## 3C polytype of SiC (F-43m) in which antimony substitutes for 0.926% of the carbon atoms (4.5×10²⁰ dopants per cm³), periodic array of neutral dopants, at the undoped r2SCAN lattice, no spin-orbit coupling
DFT (r2SCAN) results
remark: not checked against measurements
penetration of the Fermi level into the rigid conduction band of the undoped host filled with as many electrons: 0.305 eV
electronic density of states at EF from the undoped band structure, rigidly filled with the same number of conduction electrons: 2.3e+21 per eV per cm³

## F-43m phase of InP with Si-for-In substitution at 6.25% of the In positions (doping level 1.2×10²¹ cm⁻³), periodic array of neutral dopants, at the undoped r2SCAN+rVV10 lattice, no spin-orbit coupling
TASK on r²SCAN geometries results
remark: not checked against measurements; the sampled k-points may miss some valleys
height of the Fermi level above the conduction band bottom: 0.777 eV

## GaN (P63mc) with Si on 6.25% of the Ga sites (2.7×10²¹ cm⁻³), periodic array of neutral dopants, at the undoped r2SCAN lattice, no spin-orbit coupling
DFT (r2SCAN) results
remark: not checked against measurements
penetration of the Fermi level into the rigid conduction band of the undoped host filled with as many electrons: 1.883 eV
electronic density of states at EF from the undoped band structure, rigidly filled with the same number of conduction electrons: 3.7e+21 per eV per cm³

## ZnO (P63mc) with Lu on 2.78% of the Zn sites (1.2×10²¹ cm⁻³), periodic array of neutral dopants, at the undoped r2SCAN lattice, no spin-orbit coupling
TASK on r²SCAN geometries results
remark: not checked against measurements
Fermi level position above the CBM (pristine host, same electron density, compensating jellium): 1.150 eV